Calculated properties

Crystal  Symmetry  Case  Method  Remark  Result
unsupported 4-cation-layer Hf₀.₅Zr₀.₅O₂ (001) slab cleaved from the antipolar Pbca phase  -  indices in the a, b, c = 10.0, 5.2, 5.1 Å setting, Hf/Zr alternating plane by plane, adsorbate-free  one-shot HSE06 on r²SCAN+rVV10 orbitals and geometries  not checked against measurements; it may have no barrier to the lower form; only metastable  γ_surf (mean of both faces) 1.7 J m⁻²; E − E(bulk monoclinic P21/c) 761.7 meV per cation
gas-phase decomplexation of pyridine from SbCl₃(py)  -  py: pyridine  ωB97M-V//ωB97X-D3(BJ)  not checked against measurements  bond dissociation energy at 0 K 0.51 eV
NiSi2  Fm-3m  Li migration by the interstitial mechanism  optB86b-vdW on r²SCAN geometries  not checked against measurements  migration energy for three-dimensional diffusion 2.26 eV; highest saddle-point energy along the Li diffusion path relative to bulk Li 2.72 eV
amorphous InGaO_x (In/Ga = 3/1)  -  In atom (bonded to 5 O; to 6 O without the defect; 2.49 Å from the defect) at an O vacancy (charge +2; the missing O was bonded to 2 In and 1 Ga; nearest metals Ga at 2.1 Å, In at 2.5 Å, In at 2.7 Å, In at 3.1 Å and In at 3.2 Å)  LAK on r²SCAN geometries  such values missed their lab check, which had only other elements; a learned potential made the glass  ¹¹⁵In NMR quadrupolar coupling parameter C_Q -277 MHz
amorphous indium gallium zinc oxide with an atomic ratio of In:Ga:Zn = 2:1:3  -  Zn atom (bonded to 4 O; to 5 O without the defect; 2.28 Å from the defect) at an O vacancy holding two H (charge +2; as one H on metal and a hydroxyl; the missing O was bonded to 3 In and 1 Zn; nearest metals In at 2.0 Å, Zn at 2.3 Å, In at 2.4 Å, In at 2.8 Å and Zn at 2.8 Å)  LAK on r²SCAN geometries  such values missed their lab check; a learned potential made the glass  electric quadrupole interaction constant C_Q(⁶⁷Zn) -20.2 MHz
amorphous InZnO_x (In/Zn = 1/5)  -  hydroxyl's O at an O vacancy holding two H (charge +2)  HSE06 on r²SCAN geometries  such values missed their lab check; a learned potential made the glass; some sites include a lasting rearrangement of the glass  mean abs(C_Q) of ¹⁷O over 6 sites 5.03 MHz; unsigned ¹⁷O QCC (C_Q), min. over 6 sites 3.46 MHz; largest absolute ¹⁷O quadrupole coupling constant C_Q among 6 sites 7.27 MHz; ¹⁷O C_Q magnitude std. dev. (1σ, 6 sites) 1.27 MHz
GaP(110), otherwise clean  -  reaction CH3* + H* → CH4(g) (recombinative desorption) at two top atoms that face each other across a trough (Ga-CH3 and P-H), simulation cell of area 1.25 nm²  r²SCAN+rVV10  its k-points omit Γ, so the gap may be too wide  lowest unoccupied eigenvalue of the final-state slab (E_vac = 0, any gas-phase product removed) -3.92 eV
amorphous indium gallium zinc oxide with an atomic ratio of In:Ga:Zn = 1:2:1  -  O atom (bonded to 3 Ga; to 2 Ga without the defect; 3.86 Å from the defect) at interstitial H (charge -1; as H on metal; nearest metals Ga at 1.7 Å, In at 2.1 Å, Zn at 3.5 Å, Ga at 3.6 Å and Ga at 3.8 Å)  LAK on r²SCAN geometries  such values missed their lab check; a learned potential made the glass; usually not the lowest form at this charge; includes a lasting rearrangement of the glass  ¹⁷O NMR quadrupolar coupling parameter C_Q 5.28 MHz
aqueous-phase reaction of NH₂O⁻ with SiH₂(OH)-SiH₃ (Si cluster model) that breaks the Si-Si bond  -  3 additional explicit H₂O, etchant at 1 mol L⁻¹, associative reaction path  ωB97M-V/SMD//B3LYP-D4  this method missed its lab check  ΔG_RC relative to isolated reactants (T = 25 °C) -17.4 kJ/mol; relative Gibbs energy of TS1 (Si-O formation, 25 °C, separated reactants taken as zero) 9.7 kJ/mol; free-energy difference at 25 °C (first intermediate, an adduct, minus separated reactants) -14.5 kJ/mol; free energy of the Si–Si cleavage transition state TS2 at 25 °C relative to the reactants at infinite separation 7.4 kJ/mol; Gibbs free energy of the second intermediate (bond cleaved, new group on the central atom) relative to the separated reactants at 25 °C -12.3 kJ/mol; ΔG‡ for H transfer via TS3 measured from the separated reactants at 25 °C -7.5 kJ/mol
TiO₂:Y,Li (rutile, 1 Y_Ti + 1 Li_i in 16 f.u.)  -  lowest-energy configuration found, zero stress, space group P1  PBEsol  not checked against measurements; the rutile cell can't hold a distortion that may lower it  lowest non-acoustic phonon frequency at the gamma point (49-atom cell, LO-TO splitting omitted) 60 1/cm; maximum optical phonon frequency at Γ (49-atom cell, LO–TO splitting neglected) 802 1/cm
Sn substituting for Cu at the Σ5 (310)[001] symmetric tilt grain boundary in θ-CuAl2  -  GB solute coverage = 2.2 atoms nm⁻²  r2SCAN  may include another fault beside the boundary; the solute changed the boundary's structure  shortest Sn–Cu interatomic distance 2.48 Å; shortest Sn–Al interatomic distance 2.79 Å; q_Bader(Sn solute) -0.62 e; expansion normal to the boundary relative to the clean boundary 0.26 Å
the aqueous cleavage of the Zr-O bond of Zr(OH)3-OZr(OH)3 (a cluster model of ZrO2) by H2PO4⁻  -  3 further explicit waters, etchant at 1 mol/L, a path on which the metal first binds the new group  ωB97M-V/C-PCM//B3LYP-D4  this method missed its lab check; the metal has fewer neighbors than in many solids, so may react far more easily than its film; the metal may hold too few waters; ωB97M-V's barriers on metals are below measured ones; forms with a further bridge, which can be much lower, were left out  effective activation Gibbs energy at 25 °C (maximum rise above the lowest preceding minimum, reactants included) 54.4 kJ/mol; log10 of the Eyring rate constant per bond (s⁻¹) at 25 °C and 1 M etchant 3.3
diamond (carbon)  -  defect pair of substitutional Be and a vacancy (Be_C–v_C), charge -1, spin 1/2, about Cs symmetry, nucleus: C with 4 C at 1.51 to 1.55 Å, 1.51 Å from the atom with the most spin  r²SCAN on HSE06 geometries  in a test radical the isotropic part was over 25% off the all-electron value  isotropic HFCC for ¹³C -17.9 MHz; dipolar ¹³C hyperfine coupling constant T (A∥ = a_iso + 2T) 1.04 MHz
interstitial C close to the interfaces between SiO₂ and both polar basal faces of 4H-SiC (model 3)  -  SiO₂/4H-SiC(0001) Si-face interface 1, 4.8 Å into the amorphous SiO₂, neighbours 1 O, 1 Si at q = +2 and 1 O, 2 Si at q = -2  HISS  one site in one model; a metastable level in HSE06; includes a wider rearrangement of the stack; the defect moves or rebonds away from this site; its depth differs with its charge; the same calculation in HSE06 missed its lab check  trap energy E_T − E_V for the +2/+1 transition, with E_V of 4H-SiC 1.20 eV; trap energy E_T − E_V for the +1/0 transition, with E_V of 4H-SiC 0.16 eV
gaseous InMe3(C2H4)  -  name: (ethylene)trimethylindium  G0W0@ωB97X-D3(BJ)//ωB97X-D3(BJ)  -  BE of occupied level 1 (levels counted from the highest, degeneracies grouped) 8.9 eV
gaseous As(NEt2)2(OH)  -  name: bis(diethylamino)(hydroxy)arsine  G0W0@ωB97X-D3(BJ)//ωB97X-D3(BJ)  -  BE of occupied level 1 (levels counted from the highest, degeneracies grouped) 8.0 eV; BE of occupied level 2 (levels counted from the highest, degeneracies grouped) 8.7 eV; BE of occupied level 3 (levels counted from the highest, degeneracies grouped) 10.2 eV; BE of occupied level 4 (levels counted from the highest, degeneracies grouped) 10.9 eV; BE of occupied level 5 (levels counted from the highest, degeneracies grouped) 11.8 eV; BE of occupied level 6 (levels counted from the highest, degeneracies grouped) 12.1 eV
wurtzite gallium nitride  -  defect pair of a Ge-on-Ga substitution and a Li-on-Ga substitution (Ge_Ga–Li_Ga), ground-state structure at each charge state q  HSEsol  not checked against measurements  minimum principal component of the elastic dipole tensor for q = 0 (positive = expansive) -1.3 eV; intermediate principal elastic dipole component, charge 0 (sign convention: positive = expansive) 2.2 eV; highest principal component of the elastic dipole tensor, P_max (charge state 0, positive for expansion of the host) 2.4 eV
amorphous InGaO_x (In/Ga = 2/1)  -  O atom (neighbours Ga at 1.85 Å (which has 4 O), In at 2.10 Å (5 O), In at 2.30 Å (5 O); 2.93 Å from the defect) at an O vacancy holding one H (charge -1; as H on metal; the missing O was bonded to 2 In and 2 Ga; nearest metals In at 1.9 Å, Ga at 2.1 Å, In at 2.2 Å, Ga at 2.3 Å and Ga at 3.4 Å)  r²SCAN ΔSCF  not checked against measurements; a learned potential made the glass; it may ionize in a larger cell; metals trap two of the electrons, and in HSE06 such forms are almost never as stable as charge +1; includes a lasting rearrangement of the glass; without the cell's charged background, about 0.2 eV higher per unit of positive charge  ΔE_B(O 1s) with respect to the pristine-film O average -0.58 eV
osmium monosilicide (OsSi)  Pm3̄m  freestanding nanowire (growth direction [100], diameter 0.47 nm), wire stoichiometry Os₂Si₂, 4 atoms in the 1D unit cell, temperature 300 K, axial current flow  r2SCAN  not checked against measurements; magnetic here, unlike the bulk, perhaps spuriously; another spin state competes  ballistic conductance G_b 3.21 G₀; ballistic electrical conductance divided by cross-section area 1.44 ×10¹⁵ S/m²; (G_bal/A)/(G_bal/A)_bulk 3.32; conductivity ratio σ/σ_bulk assuming equal, constant relaxation times 1.87; majority-spin ballistic conductance fraction G_maj/(G_maj + G_min) 53 %
monoclinic hafnium oxide  P2₁/c  defect pair of a Lu-on-Hf substitution and a Ta-on-Hf substitution (Lu_Hf–Ta_Hf), ground-state structure at each charge state q  HSE06  the supercell may bias an open shell's anisotropy; not checked against measurements  sensitivity of the defect formation energy to biaxial tensile strain in the (001) plane, charge state -1, electron chemical potential at the VBM -86 meV/%; strain sensitivity of the charged-state formation energy at the VBM, q = -1, uniaxial tensile stress along [100], signed per unit tensile strain -62 meV/%
amorphous silicon oxycarbide with 9% C and no H (modelled as Si42C10O64)  -  reaction Si-O + HBr → Si-Br + H-O of one molecule with one Si-O bond, at one 1.66 Å bond picked as typical, with the attacked Si bonded to 3 O and 1 C, and the leaving O to 2 Si at an angle of 129° to the bond  transition-state theory on r²SCAN+rVV10  not checked against measurements; the glass is a bond-switching model; may be several orders of magnitude too high; rough, as the saddle's unstable mode wasn't resolved; the attacked bond doesn't fully break; no tunnelling or back reaction  log10 of the reaction rate constant k in s⁻¹ at 25 °C, starting from the molecular precursor state beside the bond -24.9; log10(r/s⁻¹) for the per-bond rate r at 25 °C and an equilibrium gas pressure of 1 bar -25.9
interstitial H near the interface of GeO2 on Ge(110)  -  4.8 Å into the amorphous GeO2 from interface 2, bonded to 1 O at charge +1, bonded to 1 O at charge -1  TASK  one site in one model; one charge is only metastable; the H stays a proton, with its electrons on the stack's own atoms; its depth differs with its charge; the same calculation in HSE06 missed its lab check  +1/0 CTL with respect to the VBM of Ge 1.06 eV; +1/-1 CTL with respect to the VBM of Ge 0.77 eV
gaseous C6H5I  -  name: iodobenzene  G0W0@ωB97X-D3(BJ)//ωB97X-D3(BJ)  not checked against measurements  BE of occupied level 14 (levels counted from the highest, degeneracies grouped) 20.1 eV; BE of occupied level 15 (levels counted from the highest, degeneracies grouped) 21.3 eV; BE of occupied level 16 (levels counted from the highest, degeneracies grouped) 24.0 eV; BE of occupied level 17 (levels counted from the highest, degeneracies grouped) 24.1 eV; BE of occupied level 18 (levels counted from the highest, degeneracies grouped) 26.9 eV
Si0.5Ge0.5(100)-(2×1), with one H on each dimer atom  -  etch step (*Si)GeF3 + HF(g) + H2O(g) → *SiH + GeF4(g) + H2O(g) (HF breaking the last Ge-Si back bond, with H2O as the proton's relay; once the site has reacted with 2 HF), at the Ge that starts bonded to F at 1.73, F at 1.75, F at 1.75 and Si at 2.39 Å, whose 2.39 Å bond breaks, 1.22 nm² cell  r²SCAN+rVV10  may include the relief of strain in an etched pit; one random arrangement of the alloy  product Si-H bond length (new bond) 1.49 Å